Relaxed structures from a DFT study of Ca on Al's site next to Hf on Al's site in Al2O3 (R-3c)

They can include metastable forms and reference structures, such as a clean host or a free molecule. Learned potentials proposed many of the starting structures, and made any amorphous part.

A periodic cell (Al74CaHfO114, charge +1, net moment 1 μB), relaxed in HSE06:
190
Lattice="4.7529 10.9763 -4.3267 7.1293 -9.6043 -4.3267 -11.8822 -1.372 -4.3267" pbc="T T T"
O -0.735 -1.49 -11.894
O 1.649 0.116 -11.902
O -0.907 1.376 -11.906
Al -0.001 -0.008 -11.074
Al 0.003 -2.752 -10.577
Al -2.369 1.382 -10.59
Al 2.375 1.371 -10.578
O 0.718 -1.267 -9.757
O 5.491 1.255 -9.763
O 0.922 4.123 -9.761
O -1.645 -5.376 -9.731
O -3.827 -4.107 -9.73
O 0.92 -4.122 -9.729
O -1.648 -2.857 -9.735
O 3.103 -2.861 -9.743
O -4.018 -1.255 -9.749
O 5.485 -1.265 -9.748
O -1.462 0 -9.746
O 3.293 -0.002 -9.727
O -4.01 1.283 -9.742
O 0.732 1.264 -9.725
O -1.651 2.864 -9.742
O 3.107 2.851 -9.73
O -3.82 4.125 -9.725
O -1.648 5.384 -9.729
Al -4.756 -5.47 -8.885
Al -0.003 -5.488 -8.89
Al -2.383 -1.38 -8.901
Al 2.365 -1.406 -8.916
Al 7.146 -1.378 -8.905
Al -4.726 2.773 -8.878
Al -0.02 2.768 -8.913
Al 4.786 2.75 -8.923
Al -2.384 6.847 -8.88
Al -0.054 -0.016 -8.45
Al 4.791 -0.043 -8.453
Al -4.705 0.067 -8.468
Al 2.394 4.172 -8.453
Al -4.757 -8.21 -8.413
Al -2.379 -4.12 -8.42
Al 2.369 -4.136 -8.409
Al 9.512 0.003 -8.417
Al -2.379 4.132 -8.409
Al -4.782 8.218 -8.4
O -5.601 -1.364 -7.662
O -0.928 -9.607 -7.579
O -3.1 -8.344 -7.583
O -0.736 -6.766 -7.587
O -5.487 -6.736 -7.559
O -3.3 -5.474 -7.567
O 1.448 -5.5 -7.57
O -5.485 -4.213 -7.562
O -0.734 -4.238 -7.575
O 4.01 -4.223 -7.563
O 1.645 -2.677 -7.567
O -3.122 -2.63 -7.577
O 6.408 -2.629 -7.581
O -0.942 -1.384 -7.585
O 3.831 -1.393 -7.591
O 8.59 -1.354 -7.572
O 1.581 -0.237 -7.617
O -3.099 -0.105 -7.584
O 6.416 -0.122 -7.588
O -5.421 1.513 -7.565
O -0.732 1.495 -7.587
O 4.166 1.483 -7.624
O 8.789 1.489 -7.576
O -3.277 2.758 -7.564
O 6.249 2.764 -7.578
O 1.39 2.87 -7.62
O -5.469 4.01 -7.559
O -0.758 4.027 -7.566
O 4.045 4.009 -7.593
O 8.794 4.009 -7.572
O -7.844 5.597 -7.565
O -3.112 5.61 -7.57
O 1.65 5.614 -7.583
O -5.674 6.851 -7.555
O -0.933 6.863 -7.572
O -3.113 8.135 -7.591
O -7.358 -0.199 -7.513
Al 7.144 1.365 -6.765
Al -7.127 -6.858 -6.725
Al -2.383 -6.855 -6.748
Al 2.379 -6.861 -6.725
Al -4.715 -2.792 -6.678
Al -0.017 -2.756 -6.733
Al 4.77 -2.758 -6.738
Al 9.519 -2.713 -6.733
Al -7.019 1.442 -6.67
Al -2.376 1.365 -6.727
Hf 2.372 1.377 -6.722
Al -4.756 5.493 -6.722
Al 0.002 5.503 -6.731
Al 4.753 5.503 -6.734
Al -2.372 9.605 -6.741
Al -4.758 -5.497 -6.251
Al 0.004 -5.489 -6.254
Al -2.378 -1.369 -6.254
Al 7.153 -1.381 -6.272
Al 4.847 2.807 -6.254
Al 2.384 -9.599 -6.248
Al 4.739 -5.478 -6.24
Al 2.374 -1.485 -6.243
Al -9.541 2.787 -6.248
Al -4.706 2.764 -6.238
Al -0.088 2.795 -6.23
Al 7.126 6.839 -6.244
Al -2.378 6.853 -6.248
Al 2.379 6.862 -6.25
Al -7.136 -1.415 -6.123
O -8.811 -1.454 -5.454
O -8.581 1.326 -5.492
O 3.113 -8.12 -5.405
O 0.928 -6.858 -5.42
O 5.671 -6.851 -5.402
O -1.648 -5.595 -5.421
O 3.102 -5.603 -5.4
O 7.844 -5.576 -5.357
O -8.78 -4.006 -5.406
O -4.029 -4.014 -5.4
O 0.72 -4.015 -5.406
O 5.48 -4.005 -5.398
O -6.194 -2.755 -5.401
O -1.47 -2.754 -5.428
O 3.308 -2.783 -5.391
O -4.03 -1.492 -5.416
O 0.712 -1.506 -5.424
O 5.512 -1.518 -5.425
O 3.175 -0.028 -5.424
O -1.665 0.111 -5.414
O -3.828 1.372 -5.402
O 0.792 1.394 -5.406
O 5.704 1.375 -5.444
O -6.372 2.633 -5.389
O -1.686 2.648 -5.395
O 3.211 2.74 -5.411
O -4.02 4.239 -5.397
O 0.719 4.252 -5.424
O 5.522 4.256 -5.401
O -1.46 5.497 -5.403
O 3.31 5.499 -5.411
O 5.484 6.746 -5.403
O 0.725 6.757 -5.425
O 3.094 8.336 -5.399
O 0.92 9.606 -5.412
O -6.372 0.099 -5.342
Al 4.76 -8.232 -4.571
Al -2.376 -4.105 -4.566
Al 2.361 -4.138 -4.553
Al 4.813 -0.063 -4.644
Al -9.524 0.011 -4.556
Al 2.368 4.16 -4.557
Al 4.739 8.214 -4.554
Al -4.726 -0.002 -4.546
Al -0.031 -0.026 -4.546
Al -2.382 4.137 -4.545
Al 2.401 -6.855 -4.088
Al 4.743 -2.765 -4.073
Al -4.751 -2.749 -4.058
Al -0.013 -2.746 -4.085
Al -7.107 1.356 -4.057
Al -2.378 1.38 -4.075
Al 0.007 5.495 -4.083
Al 4.764 5.485 -4.083
Ca 2.463 1.365 -3.676
O -0.927 -4.119 -3.251
O -0.821 -1.306 -3.263
O 1.668 5.477 -3.266
O 1.653 -5.394 -3.24
O 3.83 -4.124 -3.231
O -3.117 -2.864 -3.244
O 1.638 -2.909 -3.241
O -5.475 -1.27 -3.242
O 4.042 -1.256 -3.224
O 1.288 -0.256 -3.201
O -3.305 0.002 -3.242
O -5.471 1.261 -3.227
O -0.741 1.258 -3.229
O -3.11 2.861 -3.234
O 1.509 3.128 -3.209
O -0.956 4.148 -3.235
O 3.855 4.1 -3.232
Al 2.35 -1.452 -2.393
Al -2.405 -1.385 -2.401
Al -0.05 2.777 -2.393
Al -0.024 -0.048 -1.912
O -1.656 -0.118 -1.074
O 0.742 1.483 -1.122
O 0.909 -1.403 -1.029

A periodic cell (Al74CaHfO114), relaxed in HSE06:
190
Lattice="4.7529 10.9763 -4.3267 7.1293 -9.6043 -4.3267 -11.8822 -1.372 -4.3267" pbc="T T T"
O -0.736 -1.487 -11.895
O 1.65 0.116 -11.904
O -0.908 1.374 -11.907
Al 0.001 -0.007 -11.075
Al 0.004 -2.751 -10.58
Al -2.376 1.376 -10.582
Al 2.376 1.372 -10.587
O -4.011 -1.26 -9.751
O 0.72 -1.267 -9.76
O 5.49 1.258 -9.761
O 0.918 4.126 -9.761
O -1.649 -5.367 -9.727
O -3.831 -4.103 -9.726
O 0.919 -4.122 -9.73
O -1.643 -2.855 -9.738
O 3.102 -2.863 -9.743
O 5.485 -1.263 -9.746
O -1.46 -0.003 -9.746
O 3.292 0.001 -9.728
O -4.01 1.263 -9.73
O 0.731 1.264 -9.728
O -1.654 2.861 -9.743
O 3.106 2.851 -9.728
O -3.826 4.115 -9.725
O -1.653 5.381 -9.73
Al -4.761 -5.469 -8.88
Al -0.002 -5.492 -8.893
Al -2.385 -1.384 -8.896
Al 2.366 -1.404 -8.916
Al 7.144 -1.373 -8.896
Al -4.728 2.743 -8.875
Al -0.023 2.768 -8.916
Al 4.785 2.751 -8.916
Al -2.379 6.864 -8.893
Al -0.055 -0.015 -8.451
Al 4.792 -0.04 -8.452
Al 2.391 4.171 -8.452
Al -4.751 -8.213 -8.41
Al -2.373 -4.122 -8.416
Al 2.367 -4.135 -8.411
Al -4.744 -0.007 -8.408
Al 9.508 0.006 -8.416
Al -2.389 4.133 -8.411
Al -4.77 8.225 -8.41
O -0.926 -9.605 -7.577
O -3.101 -8.348 -7.577
O -0.733 -6.762 -7.58
O -5.488 -6.747 -7.557
O -3.296 -5.479 -7.568
O 1.451 -5.501 -7.571
O -5.484 -4.24 -7.565
O -0.726 -4.239 -7.575
O 4.007 -4.22 -7.564
O 1.645 -2.676 -7.567
O -3.085 -2.645 -7.572
O 6.402 -2.624 -7.576
O -5.577 -1.44 -7.592
O -0.932 -1.381 -7.583
O 3.827 -1.392 -7.595
O 8.585 -1.349 -7.572
O 1.579 -0.235 -7.623
O -3.097 -0.116 -7.576
O 6.414 -0.116 -7.583
O -5.43 1.503 -7.562
O -0.743 1.497 -7.595
O 4.167 1.485 -7.623
O 8.787 1.491 -7.575
O -3.282 2.756 -7.564
O 6.248 2.763 -7.567
O 1.383 2.866 -7.623
O -5.472 4.008 -7.56
O -0.764 4.029 -7.567
O 4.044 4.011 -7.595
O 8.791 4.007 -7.571
O -7.846 5.603 -7.565
O -3.113 5.61 -7.571
O 1.646 5.613 -7.583
O -5.672 6.853 -7.557
O -0.932 6.864 -7.575
O -3.113 8.131 -7.58
O -7.52 -0.13 -7.526
Al -7.127 -6.859 -6.725
Al -2.383 -6.857 -6.748
Al 2.376 -6.863 -6.725
Al -4.721 -2.771 -6.73
Al -0.015 -2.756 -6.732
Al 4.765 -2.747 -6.73
Al 9.512 -2.703 -6.73
Al -7.067 1.4 -6.713
Al -2.386 1.362 -6.73
Hf 2.376 1.372 -6.718
Al 7.147 1.365 -6.732
Al -4.755 5.489 -6.725
Al -0.003 5.507 -6.732
Al 4.749 5.501 -6.73
Al -2.371 9.608 -6.748
Al 2.38 -9.597 -6.253
Al -4.761 -5.489 -6.253
Al 0.003 -5.491 -6.255
Al -2.38 -1.377 -6.252
Al 7.135 -1.372 -6.252
Al -2.38 6.859 -6.255
Al 2.374 6.865 -6.252
Al 4.735 -5.474 -6.241
Al 2.378 -1.479 -6.238
Al -7.071 -1.367 -6.238
Al -9.54 2.793 -6.238
Al -4.732 2.753 -6.241
Al -0.093 2.796 -6.238
Al 4.844 2.799 -6.238
Al 7.126 6.837 -6.241
O -8.786 -1.469 -5.452
O -8.595 1.358 -5.453
O 3.11 -8.12 -5.403
O 0.928 -6.859 -5.416
O 5.667 -6.851 -5.403
O -1.65 -5.594 -5.419
O 3.1 -5.604 -5.399
O 7.837 -5.573 -5.351
O -8.783 -4.015 -5.403
O -4.027 -4.01 -5.412
O 0.722 -4.019 -5.404
O 5.478 -4.004 -5.401
O -1.463 -2.757 -5.424
O 3.302 -2.788 -5.396
O -6.2 -2.749 -5.401
O -4.014 -1.491 -5.399
O 0.711 -1.51 -5.424
O 5.492 -1.501 -5.413
O 3.17 -0.026 -5.428
O -6.369 0.115 -5.351
O -1.67 0.11 -5.413
O -3.83 1.374 -5.402
O 0.768 1.384 -5.428
O 5.705 1.371 -5.425
O -6.391 2.634 -5.403
O -1.689 2.65 -5.397
O 3.19 2.759 -5.428
O -4.027 4.233 -5.399
O 0.713 4.255 -5.425
O 5.516 4.254 -5.397
O -1.466 5.5 -5.404
O 3.306 5.507 -5.413
O 5.481 6.746 -5.402
O 0.72 6.761 -5.424
O 3.092 8.338 -5.399
O 0.917 9.608 -5.412
Al 4.757 -8.232 -4.567
Al -2.383 -4.103 -4.57
Al -9.506 0 -4.573
Al -4.733 -0.003 -4.553
Al 4.74 8.216 -4.553
Al 2.363 -4.138 -4.549
Al -0.043 -0.037 -4.549
Al 4.806 -0.019 -4.549
Al -2.388 4.138 -4.549
Al 2.366 4.172 -4.549
Al 2.397 -6.859 -4.084
Al 4.747 -2.752 -4.078
Al -4.76 -2.745 -4.089
Al -0.011 -2.749 -4.081
Al -7.114 1.361 -4.083
Al -2.381 1.381 -4.078
Al 0.001 5.5 -4.081
Al 4.763 5.487 -4.078
Ca 2.376 1.372 -3.709
O -0.836 -1.311 -3.266
O 1.659 5.495 -3.266
O 1.651 -5.396 -3.237
O -0.929 -4.12 -3.25
O 3.831 -4.126 -3.234
O -3.125 -2.867 -3.245
O 1.64 -2.91 -3.236
O -5.474 -1.266 -3.242
O 4.03 -1.27 -3.232
O 1.27 -0.283 -3.2
O -3.307 0.008 -3.238
O -5.476 1.266 -3.23
O -0.739 1.261 -3.232
O -3.112 2.861 -3.234
O 1.495 3.157 -3.2
O 3.837 4.125 -3.232
O -0.964 4.151 -3.236
Al -2.416 -1.387 -2.404
Al 2.369 -1.44 -2.386
Al -0.056 2.784 -2.386
Al -0.025 -0.054 -1.911
O -1.658 -0.116 -1.074
O 0.744 1.482 -1.126
O 0.907 -1.403 -1.024

A periodic cell (Al74CaHfO114, charge -1, net moment 1 μB), relaxed in HSE06:
190
Lattice="4.7529 10.9763 -4.3267 7.1293 -9.6043 -4.3267 -11.8822 -1.372 -4.3267" pbc="T T T"
O -0.736 -1.486 -11.897
O 1.651 0.115 -11.894
O -0.91 1.373 -11.902
Al 0.003 -0.008 -11.067
Al 0.003 -2.752 -10.582
Al -2.371 1.376 -10.579
Al 2.376 1.372 -10.549
O -4.007 -1.264 -9.751
O 0.718 -1.276 -9.767
O 5.498 1.26 -9.767
O 0.912 4.131 -9.767
O -1.649 -5.37 -9.727
O -3.827 -4.107 -9.728
O 0.915 -4.127 -9.735
O -1.644 -2.858 -9.738
O 3.096 -2.866 -9.745
O 5.491 -1.26 -9.747
O -1.461 -0.01 -9.747
O 3.301 -0.007 -9.726
O -4.002 1.264 -9.727
O 0.719 1.26 -9.726
O -1.655 2.867 -9.745
O 3.107 2.863 -9.726
O -3.828 4.118 -9.728
O -1.656 5.387 -9.735
Al -4.758 -5.474 -8.883
Al -0.003 -5.496 -8.893
Al -2.384 -1.384 -8.896
Al 2.363 -1.404 -8.906
Al 7.143 -1.372 -8.896
Al -4.731 2.743 -8.88
Al 4.787 2.749 -8.906
Al -0.022 2.771 -8.906
Al -2.382 6.866 -8.893
Al -4.748 -8.219 -8.41
Al -2.373 -4.123 -8.416
Al 2.37 -4.144 -8.413
Al -4.75 -0.007 -8.409
Al -0.044 -0.019 -8.438
Al 4.79 -0.029 -8.438
Al 9.51 0.007 -8.416
Al -2.398 4.135 -8.413
Al 2.381 4.163 -8.438
Al -4.768 8.23 -8.41
O -0.926 -9.603 -7.567
O -3.103 -8.348 -7.567
O -0.733 -6.759 -7.575
O -5.487 -6.747 -7.561
O -3.296 -5.48 -7.57
O 1.45 -5.508 -7.573
O -5.483 -4.242 -7.566
O -0.728 -4.241 -7.574
O 4.013 -4.229 -7.568
O 1.646 -2.711 -7.562
O -3.093 -2.648 -7.573
O 6.408 -2.629 -7.576
O -5.586 -1.437 -7.591
O -0.943 -1.388 -7.581
O 3.839 -1.411 -7.617
O 8.592 -1.354 -7.573
O 1.552 -0.314 -7.601
O -3.105 -0.119 -7.576
O 6.426 -0.122 -7.581
O -5.441 1.501 -7.564
O -0.766 1.496 -7.617
O 4.248 1.501 -7.601
O 8.789 1.49 -7.574
O -3.293 2.755 -7.568
O 6.277 2.781 -7.562
O 1.327 2.929 -7.601
O -5.473 4.011 -7.563
O -0.795 4.046 -7.562
O 4.054 4.031 -7.617
O 8.797 4.01 -7.573
O -7.845 5.605 -7.566
O -3.119 5.614 -7.573
O 1.645 5.626 -7.582
O -5.673 6.854 -7.561
O -0.933 6.866 -7.575
O -3.111 8.13 -7.575
O -7.559 -0.14 -7.519
Hf 2.376 1.372 -6.757
Al -7.125 -6.858 -6.726
Al -2.385 -6.859 -6.74
Al 2.375 -6.865 -6.726
Al -4.73 -2.769 -6.73
Al -0.012 -2.758 -6.731
Al 4.766 -2.749 -6.734
Al 9.515 -2.711 -6.73
Al -7.085 1.389 -6.717
Al -2.388 1.363 -6.734
Al 7.146 1.369 -6.731
Al -4.758 5.491 -6.725
Al -0.007 5.505 -6.731
Al 4.75 5.502 -6.734
Al -2.372 9.611 -6.74
Al 2.381 -9.597 -6.255
Al -4.762 -5.487 -6.255
Al -0.001 -5.496 -6.252
Al 2.376 -1.475 -6.25
Al -2.386 -1.381 -6.254
Al 7.14 -1.376 -6.254
Al -0.089 2.796 -6.25
Al 4.842 2.795 -6.25
Al -2.384 6.864 -6.252
Al 2.373 6.872 -6.254
Al 4.741 -5.48 -6.245
Al -7.087 -1.367 -6.241
Al -4.741 2.75 -6.245
Al -9.532 2.779 -6.241
Al 7.127 6.847 -6.245
O 3.226 -0.091 -5.462
O 0.684 1.367 -5.462
O 3.217 2.84 -5.462
O 3.116 -8.12 -5.408
O 0.933 -6.862 -5.419
O 5.669 -6.852 -5.403
O -1.655 -5.59 -5.42
O 3.103 -5.605 -5.402
O 7.842 -5.575 -5.354
O -8.784 -4.012 -5.403
O -4.03 -4.008 -5.411
O 0.718 -4.027 -5.4
O 5.482 -4.011 -5.404
O -1.468 -2.759 -5.425
O 3.305 -2.8 -5.405
O -6.203 -2.748 -5.401
O -8.784 -1.478 -5.429
O -4.021 -1.493 -5.401
O 0.707 -1.523 -5.411
O 5.509 -1.516 -5.41
O -6.374 0.111 -5.353
O -1.692 0.102 -5.41
O -8.588 1.364 -5.429
O -3.839 1.374 -5.404
O 5.717 1.374 -5.411
O -6.393 2.632 -5.402
O -1.702 2.653 -5.405
O -4.03 4.231 -5.402
O 0.703 4.265 -5.411
O 5.524 4.263 -5.405
O -1.471 5.507 -5.4
O 3.31 5.529 -5.41
O 0.721 6.766 -5.425
O 5.485 6.753 -5.404
O 3.093 8.344 -5.401
O 0.92 9.61 -5.411
Al 4.76 -8.231 -4.566
Al -2.384 -4.104 -4.569
Al 2.363 -4.135 -4.554
Al -9.506 0 -4.565
Al -4.738 -0.003 -4.556
Al -0.053 -0.031 -4.557
Al 4.805 -0.03 -4.557
Al -2.387 4.136 -4.554
Al 2.375 4.177 -4.557
Al 4.742 8.221 -4.556
Al 2.403 -6.852 -4.086
Al 4.747 -2.755 -4.084
Al -4.761 -2.744 -4.089
Al -0.009 -2.744 -4.082
Al -7.121 1.36 -4.083
Al -2.384 1.382 -4.084
Al 0.004 5.495 -4.082
Al 4.765 5.489 -4.084
Ca 2.376 1.372 -3.926
O -0.829 -1.305 -3.264
O 1.66 5.486 -3.264
O 1.655 -5.386 -3.241
O -0.928 -4.112 -3.249
O 3.833 -4.127 -3.236
O -3.124 -2.858 -3.246
O 1.643 -2.899 -3.237
O -5.475 -1.266 -3.244
O 4.035 -1.281 -3.224
O 1.281 -0.245 -3.193
O -3.309 0.009 -3.24
O -5.477 1.265 -3.234
O -0.751 1.262 -3.224
O -3.114 2.86 -3.236
O 1.523 3.128 -3.193
O -0.957 4.142 -3.237
O 3.844 4.135 -3.224
Al -2.41 -1.38 -2.404
Al 2.368 -1.419 -2.39
Al -0.037 2.774 -2.39
Al -0.018 -0.04 -1.914
O -1.656 -0.115 -1.074
O 0.735 1.485 -1.103
O 0.906 -1.397 -1.027

A periodic cell (Al74CaHfO114, charge +1, net moment 1 μB), relaxed in DD-r2SCAN (32.2% exact exchange):
190
Lattice="4.7188 10.8976 -4.2966 7.0782 -9.5354 -4.2966 -11.797 -1.3622 -4.2966" pbc="T T T"
O -0.731 -1.479 -11.813
O 1.636 0.114 -11.822
O -0.9 1.366 -11.825
Al -0.003 -0.008 -10.997
Al 0.001 -2.733 -10.506
Al -2.353 1.372 -10.519
Al 2.356 1.36 -10.508
O -1.635 -5.339 -9.665
O -3.802 -4.078 -9.664
O 0.911 -4.093 -9.663
O -1.637 -2.836 -9.668
O 3.079 -2.84 -9.677
O 0.712 -1.26 -9.691
O 5.444 -1.257 -9.682
O -3.991 -1.246 -9.682
O -1.454 -0.001 -9.68
O 3.266 -0.002 -9.661
O 5.45 1.246 -9.697
O -3.982 1.274 -9.676
O 0.726 1.255 -9.658
O -1.64 2.842 -9.676
O 3.083 2.828 -9.663
O -3.795 4.095 -9.659
O 0.912 4.093 -9.695
O -1.638 5.345 -9.663
Al 2.346 -1.396 -8.854
Al -0.021 2.748 -8.851
Al 4.751 2.73 -8.861
Al -4.724 -5.431 -8.824
Al -0.005 -5.449 -8.829
Al -2.368 -1.371 -8.84
Al 7.093 -1.369 -8.844
Al -4.694 2.752 -8.818
Al -2.369 6.797 -8.819
Al -4.724 -8.152 -8.358
Al -2.364 -4.09 -8.363
Al 2.35 -4.108 -8.353
Al -0.055 -0.018 -8.394
Al 4.755 -0.043 -8.397
Al 9.442 0.003 -8.361
Al -4.673 0.066 -8.412
Al -2.364 4.101 -8.353
Al 2.375 4.142 -8.396
Al -4.75 8.158 -8.345
O -5.572 -1.345 -7.598
O 1.566 -0.239 -7.564
O 4.138 1.471 -7.571
O 1.376 2.852 -7.567
O -0.923 -9.539 -7.529
O -3.079 -8.284 -7.533
O -5.449 -6.689 -7.508
O -0.734 -6.72 -7.537
O 1.436 -5.462 -7.519
O -3.278 -5.435 -7.516
O -5.448 -4.182 -7.511
O -0.732 -4.208 -7.524
O 3.979 -4.193 -7.512
O 1.63 -2.661 -7.516
O -3.104 -2.612 -7.527
O 6.36 -2.611 -7.53
O -0.937 -1.376 -7.534
O 3.802 -1.383 -7.538
O 8.528 -1.345 -7.52
O -7.295 -0.2 -7.469
O -3.08 -0.105 -7.533
O 6.369 -0.121 -7.537
O -5.383 1.503 -7.514
O -0.728 1.483 -7.535
O 8.725 1.478 -7.525
O -3.254 2.738 -7.513
O 6.204 2.744 -7.527
O -5.432 3.982 -7.508
O -0.756 3.999 -7.514
O 4.013 3.979 -7.541
O 8.73 3.98 -7.522
O -7.789 5.556 -7.514
O -3.092 5.569 -7.519
O 1.636 5.573 -7.532
O -5.634 6.802 -7.505
O -0.928 6.813 -7.52
O -3.093 8.078 -7.541
Al -7.077 -6.81 -6.679
Al -2.368 -6.807 -6.702
Al 2.36 -6.812 -6.679
Al -0.02 -2.738 -6.688
Al 4.734 -2.738 -6.692
Al 9.449 -2.694 -6.687
Al -2.361 1.355 -6.681
Hf 2.352 1.366 -6.674
Al 7.092 1.354 -6.718
Al -4.723 5.453 -6.676
Al 0 5.463 -6.685
Al 4.717 5.463 -6.687
Al -2.357 9.536 -6.695
Al -4.683 -2.773 -6.632
Al -6.967 1.432 -6.624
Al 2.366 -9.531 -6.207
Al -4.726 -5.458 -6.21
Al 0.002 -5.451 -6.213
Al 4.703 -5.439 -6.199
Al 2.353 -1.476 -6.201
Al -2.363 -1.36 -6.213
Al 7.101 -1.371 -6.23
Al -4.673 2.745 -6.197
Al -9.474 2.767 -6.208
Al -0.091 2.776 -6.188
Al 4.813 2.786 -6.212
Al -2.363 6.804 -6.207
Al 2.36 6.812 -6.209
Al 7.074 6.789 -6.203
Al -7.082 -1.408 -6.084
O -8.522 1.313 -5.462
O 3.089 -8.063 -5.369
O 0.919 -6.81 -5.384
O 5.628 -6.803 -5.366
O -1.638 -5.556 -5.385
O 3.078 -5.563 -5.364
O -8.719 -3.978 -5.371
O -4.001 -3.987 -5.364
O 0.713 -3.989 -5.37
O 5.439 -3.978 -5.362
O 3.282 -2.764 -5.356
O -6.151 -2.738 -5.364
O -1.463 -2.736 -5.393
O -4.003 -1.482 -5.38
O 0.704 -1.497 -5.388
O 5.472 -1.507 -5.388
O -8.748 -1.441 -5.423
O 3.148 -0.033 -5.383
O -1.655 0.109 -5.378
O -3.804 1.361 -5.366
O 0.782 1.386 -5.365
O 5.662 1.363 -5.409
O -6.328 2.614 -5.353
O -1.676 2.63 -5.359
O 3.19 2.72 -5.37
O -3.993 4.207 -5.361
O 0.712 4.222 -5.389
O 5.482 4.225 -5.365
O -1.453 5.457 -5.367
O 3.284 5.459 -5.375
O 0.718 6.71 -5.389
O 5.443 6.698 -5.367
O 3.071 8.275 -5.363
O 0.91 9.536 -5.376
O 7.787 -5.536 -5.321
O -6.328 0.098 -5.306
Al 4.775 -0.064 -4.616
Al 4.724 -8.174 -4.54
Al -2.361 -4.077 -4.535
Al 2.342 -4.11 -4.522
Al -9.456 0.01 -4.526
Al -4.694 -0.003 -4.515
Al -0.032 -0.026 -4.516
Al -2.367 4.107 -4.514
Al 2.348 4.129 -4.526
Al 4.703 8.154 -4.524
Al 2.382 -6.806 -4.063
Al -0.016 -2.727 -4.059
Al 4.728 5.445 -4.057
Al 0.005 5.455 -4.056
Al -4.719 -2.731 -4.032
Al 4.707 -2.746 -4.048
Al -7.058 1.346 -4.032
Al -2.363 1.369 -4.05
Ca 2.448 1.355 -3.635
O 1.639 -5.357 -3.219
O -0.922 -4.091 -3.23
O 3.802 -4.095 -3.21
O 1.624 -2.889 -3.22
O -3.098 -2.843 -3.223
O -5.438 -1.262 -3.222
O -0.82 -1.299 -3.242
O 4.011 -1.249 -3.203
O 1.275 -0.261 -3.183
O -3.282 0.001 -3.222
O -0.739 1.248 -3.208
O -5.434 1.252 -3.206
O -3.09 2.839 -3.213
O 1.492 3.109 -3.191
O -0.952 4.118 -3.214
O 3.826 4.069 -3.211
O 1.655 5.439 -3.245
Al -2.39 -1.376 -2.385
Al 2.331 -1.443 -2.378
Al -0.053 2.756 -2.378
Al -0.027 -0.05 -1.903
O -1.645 -0.118 -1.068
O 0.738 1.471 -1.119
O 0.9 -1.394 -1.024
